Simulation summary

Calculations on HfI4 adsorbed on a full inhibitor layer of acetylacetone (enol) (bound by Hacac → C5H7O2* + ½ H2; 2.7 per nm²) on bare W(110) (1.48 nm² cell) with r2SCAN+rVV10 yield a shortest distance from the molecule's Hf to an inhibitor's H of 2.83 Å, a height of the precursor's Hf above the undisturbed layer's top heavy atom of 3.2 Å and a net Bader charge of the adsorbed molecule of 0.02 e.
Calculations on HfCl4 adsorbed on a full inhibitor layer of butanethiol (bound by BuSH → C4H9S* + ½ H2; 5.9 per nm²), less one molecule per cell, on bare Mo(110) (1.54 nm² cell) with r2SCAN+rVV10 (remark: it binds more strongly between the inhibitors; the adsorbed precursor has a lower state, perhaps behind a barrier) yield a shortest distance from the molecule's Hf to an inhibitor's H of 2.82 Å, a height of the precursor's Hf above the undisturbed layer's top heavy atom of 2.6 Å and a net Bader charge of the adsorbed molecule of -0.07 e.
With r2SCAN+rVV10, we obtain for tetrakis(dimethylamido)hafnium adsorbed on a full inhibitor layer of 1-hexyne (bound by BuCCH → C6H9* + ½ H2; 6.3 per nm²) on bare Ru(0001) (1.57 nm² cell) a shortest distance from the molecule's Hf to an inhibitor's H of 3.42 Å, a height of the precursor's Hf above the undisturbed layer's top heavy atom of 4.1 Å and a net Bader charge of the adsorbed molecule of 0.01 e.
Calculations on trichloro(cyclopentadienyl)hafnium adsorbed on a full inhibitor layer of aniline (bound by aniline → C6H6N* + ½ H2; 5.4 per nm²), less one molecule per cell, on bare Cu(111) (1.48 nm² cell) with r2SCAN+rVV10 yield a shortest distance from the molecule's Hf to an inhibitor's H of 3.13 Å, a height of the precursor's Hf above the undisturbed layer's top heavy atom of 3.8 Å and a net Bader charge of the adsorbed molecule of 0.00 e.